{"compound": "LiNa3O4", "space_group": "Amm2, No. 38", "method": "r2SCAN", "remark": "doubtful: it relaxed to a cell whose proportions differ from the given one's by over 8%", "electron effective mass [m_0]": 1.14}
{"compound": "Al2InSb3", "space_group": "Imm2, No. 44", "method": "mBJ", "remark": "doubtful", "electron effective mass [m_0]": 0.09}
{"compound": "O", "space_group": "C2/m", "system": "at 6 GPa", "method": "r2SCAN", "electron effective mass [m_0]": 1.17}
{"compound": "2H-tungsten telluride", "space_group": "P63/mmc, No. 194", "system": "at a pressure of 3 GPa", "method": "TM", "electron effective mass [m_0]": 0.39}
{"compound": "Ti2ZrAl4O12", "space_group": "R-3, No. 148", "method": "LAK", "electron effective mass [m_0]": 2.86}
{"compound": "PbKF3", "space_group": "Pm-3m, No. 221", "method": "TPSS", "electron effective mass [m_0]": 0.76}
{"compound": "CaMg5Se6", "space_group": "C2/m", "method": "GLLB-SC", "electron effective mass [m_0]": 0.39}
{"compound": "GaYO3", "space_group": "P4mm, No. 99", "method": "r²SCAN+D3(BJ)", "electron effective mass [m_0]": 0.36}
{"compound": "MgBi2Te4", "space_group": "R-3m", "method": "rev-vdW-DF2", "electron effective mass [m_0]": 0.12}
{"compound": "MgPb2Se3", "space_group": "Immm, No. 71", "method": "LDA", "electron effective mass [m_0]": 0.18}
{"compound": "C11H7N", "space_group": "P21, No. 4", "system": "(001) biaxial strain, ε = +2.25%", "method": "r²SCAN+D4", "electron effective mass [m_0]": 3.41}
{"compound": "C4Se6", "space_group": "P21/c, No. 14", "method": "PBEsol+D3(BJ)", "electron effective mass [m_0]": 1.24}
{"compound": "AgCuAlInSe4", "space_group": "I-4", "method": "HSE03", "electron effective mass [m_0]": 0.12}
{"compound": "CrZn3O6", "space_group": "R3, No. 146", "method": "mBJ", "electron effective mass [m_0]": 1.10}
{"compound": "tetragonal SrHfO3", "space_group": "I4/mcm", "system": "+1.5% uniaxial strain along [110], other dimensions held", "method": "PBEsol", "electron effective mass [m_0]": 0.62}
{"compound": "cesium hexafluoroaurate", "space_group": "R-3, No. 148", "method": "optB86b-vdW", "remark": "doubtful", "electron effective mass [m_0]": 3.66}